{"formula": "freestanding (110)-oriented rutile TiO2 (P42/mnm) film 4 cation layers thick", "case": "cell: 2×1, cell area: 38 Å², H2O uptake: 1 per face per cell", "xc": "one-shot HSE06 on r2SCAN+rVV10 orbitals and geometries", "remark": "not checked against measurements; sensitive to the arrangement of H; the k-mesh can miss a band edge", "ionisation energy (mean of both faces) [eV]": 7.28}
{"formula": "indium gallium zinc oxide", "sg": "P2/m", "case": "Zn antisite on the In site (ZnIn), ordered cation arrangement, at the In site with 6 O nearest neighbours, mean distance 2.19 Å, net magnetization 2 μB in charge state +1 and 1 μB in charge state 0", "xc": "HSE06", "remark": "such barriers missed their lab check, and real ones can be far lower", "classical capture barrier from the configuration-coordinate curves (electron capture at charge +1) [eV]": 1.66, "classical capture barrier from the configuration-coordinate curves (hole capture at charge 0) [eV]": 0.08}